First-principles data

The reaction Mo(C6H6)2 → C12H11Mo* + H* (by C-H scission) at a full inhibitor layer of acetylacetone (enol) (bound by Hacac → C5H7O2* + ½ H2; 3.3 per nm²) on clean Mo(110) surface (1.54 nm² surface unit cell, gas-phase pressure of 10 Pa) was studied in transition-state theory on r2SCAN+rVV10 (remark: not checked against measurements; a spectator ligand has slipped on or left its metal; a structure isn't fully relaxed; assumes that the H is carried off; with estimated vibrations), where its log10 of the net rate per site in s⁻¹ at 150 °C, ignoring competing reactions equals -29.9, its log10 of the net rate per site in s⁻¹ at 250 °C, ignoring competing reactions equals -24.4 and its log10 of the net rate per site in s⁻¹ at 350 °C, ignoring competing reactions equals -20.5.
the gas-phase dissociation NiCpH → NiCp + H was studied in r2SCAN-D4//ωB97X-D3(BJ) (remark: not checked against measurements), where its D_0 equals 3.13 eV.
Within PBE0-D3(BJ)//ωB97X-D3(BJ), the gas-phase dissociative ionization e⁻ + Fe(CO)4(CNMe) → Fe(CO)4⁺ + CNMe + 2 e⁻ (CNMe: methyl isocyanide) (remark: the double hybrid and the other functionals disagree; a ground state's spin is unsure) is found to have a thermodynamic threshold energy at 0 K of 9.09 eV.
the electron-impact fragmentation of HSCH2CH2SH gas into a rearranged HSCHCH2SH⁺ cation and the atomic anion H⁻ (parent molecule: 1,2-ethanedithiol) was studied in ωB97M-V//ωB97X-D3(BJ) (remark: not checked against measurements), where its thermodynamic threshold energy at 0 K equals 10.04 eV.
Within r2SCAN with semicore states, a Ga atom (bonded to 4 O at 1.81 to 1.88 Å) in amorphous multicomponent oxide with In, Ga and Zn cations in a mole ratio of 1:1:2 (melt-quench model no. 2, without defects) (remark: such values missed their lab check; a learned potential made the glass) is found to have a ⁷¹Ga quadrupolar coupling constant C_Q of -19.7 MHz.
Within PBEsol ΔSCF on r2SCAN+rVV10 geometries, an F atom (bonded to Al of the surface; accepting an H bond from O) of reacted F2 (split into 2 × F (on Al)) on OH-terminated amorphous Al2O3 (7.2 OH nm⁻²) (0.90 nm⁻² coverage) (remark: its lab check passed, but had no case like this; one small patch, and a learned potential made the glass; the surface is metastable, as it has a lower form; other products may be lower) is found to have a F 1s core-electron binding energy (CEBE) from the adsorbate-free substrate's vacuum level on a scale anchored to one measured line of 691.18 eV.
Within r2SCAN+rVV10, adsorbed TaCl5 on bare Cu(111) (coverage 1.14 × 10¹⁴ cm⁻², molecular state) is found to have an E_def,surf of 0.18 eV, an energy cost of distorting the adsorbate from its free geometry to its adsorbed geometry of 1.68 eV, an interaction energy of the strained adsorbate and surface in the distortion/interaction analysis of -3.45 eV, a non-local dispersion part of the adsorption energy of -0.79 eV, an adsorption ΔZPE of 0.00 eV and a highest normal-mode wavenumber of the adsorbate in the harmonic approximation of 349 cm⁻¹.
The reaction HfCl4 → HfCl3* + Cl* (opening one of the surface's Si-O bonds) on amorphous SiO2 with 4.1 F per nm² (1.45 nm² cell, gas at 10 Pa) was studied in transition-state theory on optB88-vdW//r2SCAN+rVV10 (remark: r2SCAN+rVV10 missed its lab check on sticking probabilities; one patch of a glass that a learned potential made; the slab has a lower form; with estimated vibrations), where its log10[k(250 °C)/s⁻¹] for the adsorbed precursor state reacting equals 0.4.